Simulation summary

Pb2Ga4Ba3 (space group C2/m); DFT (r2SCAN); V/N 31.9 Å3/atom
ZnMgS2 (space group R3m); SevenNet-0 (machine-learned potential); V/N 21.6 Å3/atom
GaScHf6N (space group P3m1); HISS; V/N 19.6 Å3/atom
TaWNbC3 (space group P3m1); DFT (r2SCAN); V/N 10.9 Å3/atom
V6AlSn (space group P-3); PET-MAD-S 1.6 (machine-learned potential); V/N 14.4 Å3/atom
NbMo (space group Pm-3m), -3% uniaxial strain along [110]; DFT (r2SCAN); V/N 16.6 Å3/atom
CuTi2Te4 (space group C2/m); N12; V/N 22.3 Å3/atom
CrZrSb (space group Pnma), +0.8% uniaxial strain along [010]; DFT (r2SCAN); V/N 20.0 Å3/atom
BeFe2Si (space group Fm-3m); PET-OMat-S (machine-learned potential); V/N 9.8 Å3/atom
AuIr2Lu2YMg3 (space group Amm2); PET-OMat-S (machine-learned potential); V/N 20.7 Å3/atom
WV2SiGe5 (space group P1); r2SCAN+rVV10; V/N 14.2 Å3/atom
Hg4SnSeTe4 (space group Imm2); PET-OMat-S (machine-learned potential); V/N 37.4 Å3/atom